Simulation summary

Formula	System	Theory	Remark	Result
hexagonal gallium mononitride	Ti at the Ga position (Ti_Ga), total magnetization (μB): 0 for q = +1, 1 for q = 0	HSE06 + one-dimensional multiphonon theory	other routes probably dominate; depends on where the coupling is taken; such values missed their lab check badly, and real capture can be far faster	σn (direct multiphonon, 300 K, q = +1) 2.4e-18 cm²; σn (direct multiphonon, 150 K, q = +1) 3.7e-18 cm²; σn (direct multiphonon, 450 K, q = +1) 2.1e-18 cm²; nonradiative electron capture coefficient at room temperature, direct multiphonon emission, for a center initially in charge state +1 6.2e-11 cm³/s; local Arrhenius activation energy of the electron-capture cross-section σn at about 300 K, trap charge +1 before capture -0.01 eV
baddeleyite-type hafnium dioxide	Ir in an interstitial position (Ir_i), spin state with total moment 1 μB for defect charge 0 and 0 μB for defect charge -1, metastable form of the defect at charge -1	r²SCAN + one-dimensional multiphonon theory with HSE06 coupling	one charge is never the lowest (negative U); the host also self-traps holes; from an extrapolated curve; other routes probably dominate; such values missed their lab check badly, and real capture can be far faster	direct multiphonon hole capture cross-section at room temperature, charge state -1 1.1e-23 cm²
4H-carborundum	F–vacancy complex (F_C–Vac_Si), hexagonal C site plus cubic (k) Si site, M(q = 0) = 1 μ_B, M(q = -1) = 0 μ_B	HISS + one-dimensional multiphonon theory with HSE06 coupling	from an extrapolated curve; other routes probably dominate; such values missed their lab check badly, and real capture can be far faster	direct multiphonon hole capture cross-section at room temperature, charge state -1 7.5e-24 cm²